{"formula": "gas-phase transition state leading from WF6 + Si(OSiH3)3 to WF5 + SiF(OSiH3)3", "case": "doublet path; second reactant: a molecular model of an E′ centre, which is a threefold Si with an unpaired electron; surface modeled: silica", "xc": "ωB97X-D3(BJ)", "length of the breaking W–F bond [Å]": 1.86, "Mayer bond index of the breaking W···F bond": 0.96, "d(Si–F) of the forming bond [Å]": 2.92, "Mayer bond order between the bond-forming Si and F atoms": 0.05}
{"formula": "loss of one F atom from adsorbed SiF3I to the surface, forming SiF2I* and F*, on Si-terminated CoSi2(111)", "xc": "rev-vdW-DF2", "remark": "this method missed its lab check; a lower path, on which other bonds change too, may exist", "energy barrier for the surface reaction from the adsorbed initial state [eV]": 1.02, "E_TS − E(gas-phase reactant) [eV]": 0.70}
{"formula": "an adlayer of atomic Cl on Ni-terminated δ-Ni2Si(100) (axes b < a < c)", "case": "1.05 nm² cell", "xc": "r2SCAN+rVV10//rev-vdW-DF2", "remark": "not checked against measurements; the surface itself rearranges; at best metastable in rev-vdW-DF2", "average formation energy per adsorbate at a coverage of 11.5 nm⁻², relative to gas-phase Cl2 [eV]": -1.52, "average formation energy per adsorbate at a coverage of 12.4 nm⁻², relative to gas-phase Cl2 [eV]": -1.32}
{"formula": "the reaction SiH4* + Br* → SiH3* + HBr* on Mo(110) precovered with 6.2 Br per nm²", "case": "1.12 nm² cell", "xc": "r2SCAN+rVV10//rev-vdW-DF2", "remark": "not checked against measurements; an adsorbed state may be short-lived; it may split as it lands", "reaction energy for separately adsorbed reactants and products [eV]": 1.61}
{"formula": "gaseous ZnCl(NMe2)", "case": "name: chloro(dimethylamido)zinc", "xc": "ωB97M-V//ωB97X-D3(BJ)", "remark": "not checked against measurements", "vertical ionization energy [eV]": 8.09, "first adiabatic ionization energy [eV]": 7.90, "adiabatic electron affinity E_ea [eV]": 0.58, "vertical detachment energy of the anion [eV]": 1.80}
{"formula": "Cl-covered Si0.5Ge0.5(100) surface (2×1, 1 Cl on each dimer atom)", "case": "etch step (*Ge)(*Si)(*SiCl)GeCl + HCl(g) → (*Si)(*SiCl)GeCl2 + *GeH (HCl breaking the Ge-Ge back bond), at the Ge that starts bonded to Cl at 2.16, Si at 2.40, Si at 2.47 and Ge at 2.44 Å, whose 2.44 Å bond breaks, 1.22 nm² cell", "xc": "transition-state theory on rev-vdW-DF2//r2SCAN+rVV10", "remark": "r2SCAN+rVV10 missed its lab check on barriers; a lower path may exist; one random arrangement of the alloy", "log10 of the reaction rate per free site in s⁻¹ from the gas phase at 1 Torr and 25 °C": -23.0, "log10 of the reaction rate per free site in s⁻¹ from the gas phase at 1 Torr and 250 °C": -12.0, "log10 of the reaction rate per free site in s⁻¹ from the gas phase at 1 Torr and 600 °C": -6.0, "log10 of the rate constant in s⁻¹ for reaction from the adsorbed state at 25 °C": -16.3}
{"formula": "otherwise hydrogen-terminated Si(001) 2x1 surface with rebonded SB-type steps", "case": "reaction GeCl4(g) → GeCl3* + Cl* (dissociative adsorption) at two neighbouring rebonded atoms at a step's foot (bare Si and bare Si), A = 4.73 nm² per surface cell", "xc": "HSE06-D3(BJ)//r2SCAN+rVV10", "remark": "r2SCAN+rVV10 missed its lab check on barriers; a lower path may exist", "activation energy from the adsorbed state [eV]": 0.09, "E_TS − E(separated reactants) [eV]": -0.50, "barrier for the reverse reaction [eV]": 3.12, "overall kinetic barrier (largest cumulative energy climb between any state and a later one) [eV]": 0.09}
{"formula": "tetragonal (P42/nmc) Hf0.75Zr0.25O2 with Sc on 6.25% of the cation sites and compensating vacancies on 1.56% of the O sites", "case": "stress-free, one quasi-random Hf23Zr7Sc2O63 cell", "xc": "LDA", "remark": "not checked against measurements", "average ion-clamped dielectric constant ε_∞": 5.29}
{"formula": "InGaZnO4 (amorphous, low density, 5.53 g/cm³)", "case": "In atom (neighbours O at 2.05, 2.06, 2.10 and 2.11 Å; H at 2.43 Å; nearest metal Zn at 3.18 Å; 2.43 Å from the defect) at interstitial H (charge 0; as H on metal; nearest metals Zn at 1.7 Å, In at 2.4 Å, Zn at 2.7 Å, Zn at 3.0 Å and Zn at 3.8 Å)", "xc": "HSE06 on r2SCAN geometries", "remark": "a learned potential made the glass; the structure isn't a minimum in HSE06; this form is never the stable one in HSE06", "l = 0 component of the spin population in the atom's PAW augmentation sphere [electrons]": -0.005, "spin-up minus spin-down p occupancy of the atom's PAW sphere [electrons]": -0.006, "d-orbital spin population in the atom's PAW sphere [electrons]": 0.001}
{"formula": "the gas-phase dissociative ionization e⁻ + GaEt2Cl → GaEtCl⁺ + C2H5 + 2 e⁻", "xc": "PBE0-D3(BJ)//ωB97X-D3(BJ)", "remark": "not checked against measurements", "thermodynamic threshold energy at 0 K [eV]": 9.68}
{"formula": "amorphous 2:1:2 indium-gallium-zinc oxide", "case": "O atom (bonded to 2 Ga and 2 Zn at 1.91 to 2.09 Å), sample 1, generated by quenching, no defect introduced", "xc": "HSE06 on r2SCAN geometries", "remark": "such values missed their lab check; a learned potential made the glass", "oxygen-17 quadrupolar coupling C_Q [MHz]": -2.98}
{"formula": "Ti(OH)4(H2O)2 + C4H6O4 = Ti(C4H5O4)(OH)3(H2O) + 2 H2O (aqueous)", "case": "ligand, in any protonation state: succinate", "xc": "DLPNO-CCSD(T)/CBS//B3LYP-D4 plus ωB97M-V/SMD solvation with no outer waters", "remark": "not checked against measurements, and ωB97M-V/SMD's mean absolute error on binding constants is 8.1 log units", "decimal logarithm of the equilibrium constant K at 25 °C": 6.4}
{"formula": "the reaction Ru(acac)3(g) + [Al(N(CH3)2)3]2(g) → Ru(s) + 2 Al(N(CH3)2)2(acac)(g) + Hacac(g) + 2 CH3NCH2(g) + 1/2 H2(g)", "case": "Hacac: acetylacetone (enol), acac: acetylacetonate", "xc": "r2SCAN+rVV10//rev-vdW-DF2", "remark": "this method missed its lab check, putting depositions too far uphill", "reaction energy (electronic) [eV]": 0.54, "reaction free energy at 200 °C with each gas at 1 bar [eV]": -2.82, "reaction free energy at 300 °C with each gas at 1 bar [eV]": -3.43, "reaction free energy at 400 °C with each gas at 1 bar [eV]": -4.05}
{"formula": "amorphous 3:2:1 indium-gallium-zinc oxide", "case": "O atom (bonded to 2 In and 1 Ga; 2.84 Å from the defect) at interstitial H (charge -1; as H on metal; nearest metals Ga at 1.6 Å, In at 2.5 Å, In at 2.7 Å, Ga at 3.2 Å and Ga at 3.3 Å)", "xc": "r2SCAN", "remark": "such values missed their lab check; a learned potential made the glass; usually not the lowest form at this charge; includes a lasting rearrangement of the glass", "oxygen-17 quadrupolar coupling C_Q [MHz]": 3.52, "EFG asymmetry parameter η": 0.28}
{"formula": "anosovite-type Ta3N5", "case": "B_N center, 4c site, 4-fold coordinated by tantalum, average site–Ta distance 2.14 Å", "xc": "HSE06", "remark": "a charge may not be stable", "trap level E_t − E_v (0/2-) [eV]": 2.24, "trap depth E_c − E_t (0/2-) [eV]": 0.03}
{"formula": "monoclinic (P21/c) Hf0.5Zr0.5O2 with Y on 6.25% of the cation sites and compensating vacancies on 1.56% of the O sites", "case": "clamped to the polar phase's (111) plane at +3% biaxial strain, in its own lowest orientation, one quasi-random Hf15Zr15Y2O63 cell", "xc": "r2SCAN+rVV10", "remark": "not checked against measurements", "pseudocubic lattice parameter, shortest axis [Å]": 5.009, "intermediate pseudocubic lattice parameter [Å]": 5.165, "long-axis lattice parameter of the pseudocubic cell [Å]": 5.347}
{"formula": "gas-phase dissociative ionization e⁻ + SiCl2(OiPr) → SiCl(OiPr) + Cl⁺ + 2 e⁻", "xc": "PBE0-D3(BJ)//ωB97X-D3(BJ)", "remark": "not checked against measurements", "thermodynamic threshold energy at 0 K [eV]": 15.84}
{"formula": "electron-induced dipolar dissociation of gaseous MoOClBr into O⁻ and MoClBr⁺", "xc": "PBE0-D3(BJ)//ωB97X-D3(BJ)", "remark": "not checked against measurements", "thermodynamic threshold energy at 0 K [eV]": 13.59}
{"formula": "polar orthorhombic (Pca21) Hf0.5Zr0.5O2 with Sc on 6.25% of the cation sites and compensating vacancies on 1.56% of the O sites", "case": "(001) film at +2% biaxial strain, one quasi-random Hf15Zr15Sc2O63 cell, uniform polarization reversal with the polar and spacer layers swapping roles", "xc": "r2SCAN", "remark": "not checked against measurements", "polarization switching barrier [meV per formula unit]": 12.0, "relative energy of the reversed state (initial state = 0, dopants not redistributed) [meV per formula unit]": 4.9, "P_s = ΔP/2 along the c axis [μC/cm²]": 40.1}
{"formula": "an isolated pair of neutral As and Tc atoms", "case": "lowest electronic state found, relative to the separate atoms", "xc": "scalar-relativistic MP2", "remark": "not checked against measurements", "interaction energy ΔE_int at 1 Å [eV]": 159.8, "interaction energy ΔE_int at 1.1 Å [eV]": 101.4, "interaction energy ΔE_int at 1.3 Å [eV]": 39.28, "interaction energy ΔE_int at 1.4 Å [eV]": 23.87, "interaction energy ΔE_int at 1.5 Å [eV]": 13.41, "interaction energy ΔE_int at 1.6 Å [eV]": 6.745}
{"formula": "clean (100) facet of Cu", "case": "reaction BuSH → SH* + C4H9* (BuSH = butanethiol), 1.01 nm² surface unit cell, gas-phase pressure of 10 Pa", "xc": "transition-state theory on r2SCAN+rVV10", "remark": "this method missed its lab check on sticking probabilities; with estimated vibrations", "log10 of the frequency factor for reaction of the adsorbed molecule in s⁻¹ at 250 °C": 13.1, "log10[k(250 °C)/s⁻¹] for the adsorbed precursor state reacting": 5.3}
{"formula": "oxygen-vacancy–fluorine complex near the interface of an amorphous Al2O3 film on amorphous SiO2", "case": "z = 0.6 Å into amorphous Al2O3, with z = 0 at interface 1", "xc": "HSE06", "remark": "one site in one model; a lower structure may be missing; includes a wider rearrangement of the stack; an unsure charge correction; not checked against measurements", "energy released on binding a free F atom, with the Fermi level at the valence-band maximum of amorphous Al2O3 [eV]": 4.23}
{"formula": "PSG with a cation fraction P/(P + Si) of 1/9 (model Si32P4O74)", "case": "reaction Si-O + H2O → Si-OH + H-O of one molecule with one Si-O bond, mean value for 3 representative bonds", "xc": "r2SCAN+rVV10", "remark": "this method missed its lab check on reaction energies; the glass is a bond-switching model; at some sites it includes a lasting rearrangement of the glass", "energy change on reaction, starting from the free gas and the gas-free glass (negative when favoured) [eV]": 0.33}
{"formula": "reaction Al(CH3CH(CH2)CH3)2(iPr-amd)* → Al(CH3CH(CH2)CH3)2* + iPr-amd* on Al/Ni-terminated NiAl(110)", "case": "iPr-amd: N,N'-diisopropylacetamidinate", "xc": "harmonic transition-state theory on optB88-vdW//rev-vdW-DF2", "remark": "the same calculation in rev-vdW-DF2 missed its lab check on barriers; a much lower path may exist; only an estimate, as no saddle converged", "log₁₀ of the forward rate constant k_f (s⁻¹) at 200 °C": -5.1, "log₁₀ of the forward rate constant k_f (s⁻¹) at 300 °C": -2.3, "log₁₀ of the forward rate constant k_f (s⁻¹) at 400 °C": -0.3, "log10 of the reverse rate constant in s⁻¹ at 300 °C, per site at unit coverages": -4.3, "log₁₀ of the surface reaction probability per collision from the gas phase at 300 °C": -9.9}
{"formula": "gas-phase abstraction Ru(PhEt)(chd) + CH3 → Ru(cyclo[C(CH2CH2)CHCHCHCHCH])(chd) + CH4", "case": "PhEt: ethylbenzene, chd: 1,3-cyclohexadiene", "xc": "ωB97X-D3(BJ)", "Hirshfeld charge of Ru in the first product [e]": 0.32, "new C–H bond length in the second product [Å]": 1.10, "MBO of the newly formed C–H bond in product 2": 1.00, "charge on the carbon centre in the second product by Hirshfeld partitioning [e]": -0.17}
{"formula": "dissociative electron attachment to gas-phase MgHCl yielding MgH⁻ + Cl", "xc": "r2SCAN-D4//ωB97X-D3(BJ)", "remark": "not checked against measurements", "thermodynamic threshold energy at 0 K [eV]": 4.10}
{"formula": "a-Al2O3 with an OH site density of 7.2 sites/nm²", "case": "reaction Mo(CO)6 → Mo(CO)5* + CO at a full inhibitor layer of 1,3-dimethylimidazol-2-ylidene (bound by IMe → IMe*; 0.9 per nm²), 1.11 nm² surface unit cell, gas-phase pressure of 10 Pa", "xc": "transition-state theory on r2SCAN+rVV10", "remark": "not checked against measurements; one patch of a glass that a learned potential made; the slab has a lower form; with estimated vibrations", "log10 of the net rate per site in s⁻¹ at 150 °C, ignoring competing reactions": -3.6, "log10 of the net rate per site in s⁻¹ at 250 °C, ignoring competing reactions": -2.9, "log10 of the net rate per site in s⁻¹ at 350 °C, ignoring competing reactions": -2.4}
{"formula": "MgNiGe", "sg": "Pnma", "case": "(001) top surface, current in that plane and perpendicular to [010], single crystal with fully diffuse surfaces", "xc": "r2SCAN + a Boltzmann size-effect model", "remark": "not checked against measurements; its bulk resistivity comes from a calculation that missed its lab check", "square-wire resistivity at 295 K and 5 nm linewidth [μΩ·cm]": 80.1, "square-wire resistivity at 295 K and 10 nm linewidth [μΩ·cm]": 55.4, "square-wire resistivity at 295 K and 20 nm linewidth [μΩ·cm]": 42.8}
{"formula": "atomic fluorine overlayer on the rhodium (211) surface", "case": "in-plane cell area 1.07 nm²", "xc": "optB88-vdW//rev-vdW-DF2", "remark": "the surface itself rearranges; may be far too high, as forms that rebuild the surface were set aside", "average formation energy per adsorbate at a coverage of 22.5 nm⁻², relative to gas-phase F2 [eV]": -2.04}
{"formula": "clean (110) facet of W", "case": "full inhibitor layer of 1,3-diisopropylimidazol-2-ylidene (bound by IiPr → C9H15N2* + ½ H2), supercell area 1.48 nm², surface density 1.3 molecules per nm²", "xc": "r2SCAN+rVV10", "largest opening diameter after removal of the most weakly bound molecule [Å]": 6.7, "fractional coverage based on van der Waals radii": 0.71, "largest gap diameter [Å]": 3.4, "⟨z_top⟩ of the adsorbed molecules relative to the surface [Å]": 4.9}
{"formula": "amorphous In-Ga oxide (In:Ga = 1:5)", "case": "Ga atom (with a share of the trapped electrons; neighbours O at 1.90, 1.90 and 1.92 Å; nearest metal Ga at 2.56 Å; 1.35 Å from the defect) at an O vacancy (charge 0; the missing O was bonded to 4 Ga; nearest metals Ga at 1.3 Å, Ga at 1.6 Å, Ga at 2.3 Å, Ga at 2.3 Å and Ga at 3.4 Å)", "xc": "r2SCAN", "remark": "a learned potential made the glass", "number of s electrons gained within the atom's sphere on introducing the defect": 0.15}
{"formula": "monoclinic HfO2", "sg": "P21/c", "case": "Ti on Hf's site next to a vacancy of O, charge -2, spin 1, on the O site with 4 Hf at a mean 2.20 Å, about C1 symmetry, nucleus: Hf with 7 O at 2.04 to 2.27 Å, 3.37 Å from the atom with the most spin", "xc": "PBEsol on HSE06 geometries", "remark": "hardly checked against measurements for such a metal; the isotropic part lacks core polarization", "Hf-177 isotropic HFCC [MHz]": 5.11, "axial part (A∥ − A_iso)/2 of the ¹⁷⁷Hf hyperfine tensor [MHz]": -0.34}